{"compound": "Pb3ZnS2Te2", "space_group": "P3m1", "method": "DFT-HSE06", "calculated direct gap E_g,dir [eV]": 1.700}
{"compound": "C6H9AlF3NO", "space_group": "P21/c", "method": "HSE06+D3(BJ)", "calculated E_g [eV]": 4.87}